Calculated properties

[r2SCAN meta-GGA] Ni8Pt in No. 139, FM: net magnetic moment μ = 0.7 μB per atom
[rev-vdW-DF2+SOC] Pt2Ni3 in I4/mmm, on the lattice of Pt2Ag3: net magnetic moment μ = 0.6 μB per atom